Calculated properties

compound & space group & system & functional & remark & result \\
\hline
TlNdSe$_{2}$ & R$\bar{3}$m, rhombohedral & - & r²SCAN+rVV10 and r²SCAN & - & Frohlich constant for electrons 2.17; binding energy of the electron polaron 44 meV; polaron mass for electrons 1.2 m_e; hole Fröhlich coupling constant 1.19; hole polaron binding energy 24 meV; hole polaron effective mass 0.33 m_e \\
Al$_{3}$Te$_{3}$I & Pnma, orthorhombic & temperature: 300 K & r²SCAN+rVV10 & - & median phonon mean free path for heat conduction 22 nm; median phonon group velocity (heat-carrying modes) 1.3 km s⁻¹; median lifetime of heat-carrying phonons 15 ps \\
nabimusaite (KCa$_{12}$Si$_{4}$O$_{18}$(SO$_{4}$)$_{2}$F) & - & temperature: 300 K & r2SCAN & - & a-axis lattice thermal conductivity 2.0 W/mK; κ$_{ph}$ ∥ b 2.0 W/mK; lattice thermal conductivity along [001] 1.5 W/mK \\
YbZnPb & P6$_{3}$mc, hexagonal & - & r²SCAN + SOC & The undoped crystal's own electrons and holes change the coefficient by 10 μV/K or more up to 10²¹ per cm³ at 300 K, up to 10²¹ at 600 K and up to 10²¹ at 900 K, and the second set's often at heavier doping and lower temperature too. Those values, of which some even have their sign reversed, hang on the overlap, and on giving electrons and holes the same relaxation time. r2SCAN can close a real gap & intrinsic Seebeck coefficient at 300 K -57 μV/K; intrinsic Seebeck coefficient at 600 K -69 μV/K; intrinsic Seebeck coefficient at 900 K -69 μV/K \\
zinc diselenite (ZnSe$_{2}$O$_{5}$) & Pbcn, orthorhombic & electron transport & HSE06 + SOC & - & Seebeck coefficient S at T = 900 K and doping concentration 1e+18 cm⁻³ -688 μV/K; Seebeck coefficient S at T = 900 K and doping concentration 1e+19 cm⁻³ -490 μV/K; Seebeck coefficient S at T = 900 K and doping concentration 1e+20 cm⁻³ -294 μV/K; Seebeck coefficient S at T = 900 K and doping concentration 1e+21 cm⁻³ -121 μV/K \\
MgCl$_{2}$·H$_{2}$O & Pnma, orthorhombic & - & r²SCAN+rVV10 & - & lattice vibrational free energy at 50 K 131 meV/atom; lattice vibrational free energy at 100 K 129 meV/atom; lattice vibrational free energy at 200 K 117 meV/atom; lattice vibrational free energy at 298 K 98 meV/atom; lattice vibrational free energy at 600 K 7 meV/atom; lattice vibrational free energy at 1000 K -163 meV/atom \\
ordered Cd$_{0.75}$Zn$_{0.25}$S & P$\bar{4}$3m, cubic & - & r2SCAN & - & dE_g/dT at 300 K -0.40 meV/K; ΔE$_{g}$(ZPR) -103 meV; band-gap renormalisation ΔE$_{g}$ at T = 300 K -181 meV; change in band gap from 0 to 300 K -78 meV; average electronic contribution to the dielectric constant 5.50 \\
cubic pyrochlore calcium pyroniobate & - & holes & HSE06 + SOC & - & Seebeck coefficient S at T = 900 K and doping concentration 1e+18 cm⁻³ 816 μV/K; Seebeck coefficient S at T = 900 K and doping concentration 1e+19 cm⁻³ 618 μV/K; Seebeck coefficient S at T = 900 K and doping concentration 1e+20 cm⁻³ 420 μV/K; Seebeck coefficient S at T = 900 K and doping concentration 1e+21 cm⁻³ 222 μV/K \\
Cu2SiSe3 & Cc & - & r2SCAN & - & wavenumber of the most intense infrared band 290 cm^-1; absolute infrared intensity of the most intense band 384 km/mol; IR intensity summed over all modes 1225 km/mol; ω$_{LO}$,max 445 cm^-1 \\
MgGaN & P4/nmm & holes & r²SCAN + SOC & The undoped crystal's own electrons and holes change the coefficient by 10 μV/K or more up to 10²¹ per cm³ at 300 K, up to 10²¹ at 600 K and up to 10²¹ at 900 K, and the second set's often at heavier doping and lower temperature too. Those values, of which some even have their sign reversed, hang on the overlap, and on giving electrons and holes the same relaxation time. r2SCAN can close a real gap & Seebeck coefficient S at T = 600 K and doping concentration 1e+18 cm⁻³ -4 μV/K; Seebeck coefficient S at T = 600 K and doping concentration 1e+19 cm⁻³ -4 μV/K; Seebeck coefficient S at T = 600 K and doping concentration 1e+20 cm⁻³ -4 μV/K; Seebeck coefficient S at T = 600 K and doping concentration 1e+21 cm⁻³ -4 μV/K \\
CuPt-ordered GaAs$_{0.5}$P$_{0.5}$ & - & - & r2SCAN & - & average Ga vibrational frequency ω$_{av}$ 179 cm^-1; average As vibrational frequency ω$_{av}$ 194 cm^-1; average P vibrational frequency ω$_{av}$ 309 cm^-1 \\
MnBr2 & P-3m1 & at 300 K & r²SCAN+U+rVV10 & - & phonon frequency at which cumulative κ$_{lat}$ reaches 50% of the total 48 cm^-1; phonon frequency at which cumulative κ$_{lat}$ reaches 90% of the total 101 cm^-1 \\
Cd4TeSe3 & Pmm2 & - & r2SCAN & - & refractive index for light polarized along the a axis 2.623; index of refraction for b-polarized light 2.616; n$_{c}$ 2.614 \\
dilanthanum trisulfide (La$_{2}$S$_{3}$) & Pnma, orthorhombic & temperature: 300 K & r²SCAN+rVV10 & - & phonon frequency at which cumulative κ$_{lat}$ reaches 50% of the total 52 cm^-1; phonon frequency at which cumulative κ$_{lat}$ reaches 90% of the total 126 cm^-1 \\
CuCrV$_{4}$O$_{12}$ & C2, monoclinic & - & r²SCAN+U and HSE06 & - & elastic stiffness C46 -3.7 GPa \\
Cu2ScGaO4 & P-3m1 & electrons & r²SCAN + SOC & - & Seebeck coefficient S at T = 600 K and doping concentration 1e+18 cm⁻³ -497 μV/K; Seebeck coefficient S at T = 600 K and doping concentration 1e+19 cm⁻³ -301 μV/K; Seebeck coefficient S at T = 600 K and doping concentration 1e+20 cm⁻³ -127 μV/K \\